Simulation summary

W2CSi (space group No. 187) by PET-MAD-S 1.6 (machine-learned potential) => atomic volume 12.5 A^3/atom
LiMg2Ga (space group No. 225) by LDA => electronic DOS in a window of about ±0.4 eV centered on the Fermi energy 0.206 states/eV per atom
Cd2ZnS2Se(100) surface (space group No. 119), 8.1 Å slab by r²SCAN+D4 (remark: doubtful: it includes the strain energy of another functional's geometry) => surface energy γ 0.50 J/m2
CsKHCl (space group No. 99) by PBEsol => computed largest gap near EF 2.874 eV, computed E_LUMO − E_HOMO 2.874 eV
K5NaSb2O8 (space group No. 3) by MACE-MPA-0+D3(BJ) (machine-learned potential) => enthalpy of formation -1.80 eV per atom
HfTiN2Cl2 (space group P21/m) by r²SCAN+rVV10 => computed band gap 1.43 eV
CoRh2Ir (space group No. 25) by PBE => electronic DOS in a window of about ±0.4 eV centered on the Fermi energy 1.318 states/eV per atom, spin polarization P close to the Fermi level -2.82 %, largest atomic spin magnetic moment 1.941 Bohr magnetons, mixing energy relative to Co3Ir and Rh3Ir in the Pmm2 structure -1.611 meV/atom
BeBr2 (space group No. 72), neutral bromine-site vacancy, periodic cell with 30 atoms by PBE+D3(BJ) => total spin magnetic moment of the cell 1 Bohr magnetons, largest atomic spin magnetic moment 0.172 Bohr magnetons